DFT results

rev-vdW-DF2 predicts that the elementary step Mo(PF2)2(PF3)3* + * → Mo(PF2)(PF3)3* + PF2* on Mo(110) (remark: the path may not begin at the reactant's pose) has a Mo-P distance in the transition state (breaking bond) of 2.88 Å, a magnitude of the transition state's imaginary frequency (rigid slab) of 165 cm-1, a net Bader charge on the adsorbate in the transition state of -1.85 e and a zero-point correction to the forward barrier of -0.03 eV.